A complex of substitutional Al on the Hf site and substitutional Nb on the Hf site in m-HfO$_2$ (charge -1, spin 1/2, about C1 symmetry, nucleus: Hf with 7 O at 2.03 to 2.25 Å, 3.38 Å from the atom with the most spin) was studied in r²SCAN on HSE06 geometries (remark: hardly checked against measurements for such a metal; the isotropic part lacks core polarization), where its ¹⁷⁷Hf isotropic hyperfine parameter a$_{iso}$ equals 21.3 MHz and its ¹⁷⁷Hf dipolar HFC A$_{dip}$ (A∥ = A$_{iso}$ + 2A_dip) equals 0.40 MHz.